At the MACE-MPA-0+D3(BJ) (machine-learned potential) level, wurtzite cadmium sulfide (+3% uniaxial strain parallel to [112̄0]) shows a lowest optical phonon at the zone centre (negative if imaginary) of 36.97 cm⁻¹.

According to PBE, Al₂Ni₃Pt₃ (No. 47) has a lattice constant a of 3.641 Å, a lattice constant b of 3.838 Å, a lattice constant c of 7.594 Å, a density of 12.76 g/cm³, a mean distance to the nearest neighbour of 2.584 Å and a shortest distance from Al to its first shell of neighbours of 2.567 Å.